Calculations on Zr3Se4 (space group #65) (wavelength: 633, thickness: 10) with PBEsol yield a least plasma energy over polarisations of 3.86 eV, a reflectance at 633 nm of 45 %, a plasmonic quality −ε1/ε2 at 633 nm of 0.36, a lightness L* of 65, a redness a* of 6 and a yellowness b* of 7.
With rev-vdW-DF2, we obtain for TlIrI6 (space group R-3m) a volume of 43.2 Å³/atom.
Calculations on LuN6 (space group #176) with r2SCAN, from the optical spectrum yield a plasma energy of the free electrons of 1.55 eV.
With r2SCAN+rVV10, we obtain for Pb2PoTe (space group #123) a lowest optical vibration of 7 cm⁻¹ and a highest vibration at Γ, with the longitudinal shift of 106 cm⁻¹.
With r2SCAN, of the electrons alone, at long wavelengths, we obtain for BaSn(PO4)2 (space group C2/m) a birefringence of 0.039 and a refractive index of 1.677.
With r²SCAN, we obtain for Suzuki phase Li6MgF8 a density of 2.70 g/cm³ and a cohesive energy of 4.48 eV/atom.
Calculations on AgSn4As4P (space group #166) with r2SCAN, from the optical spectrum yield a plasma energy of the free electrons of 6.01 eV.
Calculations on CoS (space group P4/nmm) with PBEsol (remark: the magnetic order is undecided) yield a net magnetic moment of 0.00 μB/atom.
With HSE06, we obtain for SrSn2Se4 (space group Ama2) a calculated band gap of 1.98 eV.
With HSE06, we obtain for LiAlC (space group #186) a calculated band gap of 2.46 eV.
With optB86b-vdW, we obtain for ordered GeBr0.5Cl1.5 (space group #156) a net magnetic moment of 0.00 μB/atom.
With r2SCAN+rVV10, we obtain for Cs6InPb8 (space group #148) a spin polarisation of the current, negative for the minority spin of 0.0 %, a root-mean-square Fermi velocity of 4.54 10⁵ m/s, a lowest plasma frequency of any direction of 0.48 eV, a resistivity times mean free path of 48.7 10⁻¹⁶ Ω m², a resistivity times mean free path, along the best axis of 17.1 10⁻¹⁶ Ω m² and a resistivity times mean free path, along the worst axis of 631.4 10⁻¹⁶ Ω m².
With r²SCAN, we obtain for Na2RhH3 (space group #71) a volume of 11.6 Å³/atom.
With r²SCAN, we obtain for BaTi2O5 (space group C2) a density of 5.09 g/cm³, an energy above competing phases of 5 meV/atom and a cohesive energy of 6.59 eV/atom. Measurements on BaTi2O5 (C2) find a density of 5.2 g/cm³ (monoclinic, single crystal).
With r2SCAN+rVV10, we obtain for SbSeBr (space group #12) (NSP calculation) a formation energy of -0.48 eV/atom.
Calculations on Th2CN (space group #166) with PBE yield a net magnetic moment of 0.00 μB/atom.
Calculations on KInTe2 (space group #140) with r2SCAN+rVV10 yield a density of 5.01 g/cm³, an energy above competing phases of -95 meV/atom and a cohesive energy of 3.03 eV/atom.
With r2SCAN+rVV10, we obtain for KAuBr3 (space group #12) a net magnetic moment of 0.00 μB/atom.
With a calculation of effective masses (r2SCAN on HSE06's structure, without spin-orbit coupling), we obtain for NaSbO2 (space group C2/c) a hole mass in the lightest direction of 0.78 mₑ, a hole mass in the heaviest direction of 2.88 mₑ, a holes' distance to the next band at their edge of 1.25 eV, an electrons' least distance to the next band, among the states near their edge of 1.41 eV, a holes' least distance to the next band, among the states near their edge of 0.87 eV and a mean mass of the heavier carrier in r2SCAN of 1.49 mₑ.
With linear response in r2SCAN, we obtain for NaPdH3 (space group #221) an electron-phonon coupling λ in r2SCAN of 0.33.
With r²SCAN, we obtain for LiBaN (space group #131) a formation energy of -0.49 eV/atom.
With r²SCAN, we obtain for NaNbS2 (space group #194) a density of 4.18 g/cm³, an energy above competing phases of -53 meV/atom and a cohesive energy of 4.79 eV/atom.
With PBEsol, we obtain for CsCo4P3 (space group P4mm) a formation energy of -0.62 eV/atom.
With r2SCAN, for the best-conducting or the mean polarisation, we obtain for CaAu2Ge2 (space group I4/mmm) an energy of the lowest plasmon for the best-conducting or the mean polarisation of 13.93 eV.
With r²SCAN, we obtain for La2CdSnO6 (space group P21/c) a formation energy of -2.71 eV/atom.
With r²SCAN, we obtain for hcp MoH a logarithmic mean energy of the phonons that couple of 23.8 meV, a London penetration depth without defects in r2SCAN of 50 nm, a coherence length without defects in r2SCAN of 132 nm, a spread of the superconducting gap over the Fermi surface in r2SCAN of 30 % and a product of λ and the phonons' mean square energy in r2SCAN of 915 meV².
With PBE, we obtain for YZrBi (space group #139) a volume of 26.7 Å³/atom.
Calculations on PbSO4 (space group Cmcm) with r²SCAN yield a volume of 15.2 Å³/atom.
With r²SCAN, we obtain for NaBa2TcH6 (space group #164) a net magnetic moment of 0.00 μB/atom.
With r²SCAN, we obtain for orthorhombic CaTiO3 (space group Pnma) (gap: G0W0, wavelength: 589, thickness: 500) a calculated Kane energy of the transition across the least direct gap of 0.55 eV.
Calculations on MgHgSn (space group P4mm) with r2SCAN, from the optical spectrum yield a plasma energy of the free electrons of 7.18 eV.
Calculations on PtCu (space group #194) with r²SCAN yield a volume of 13.6 Å³/atom.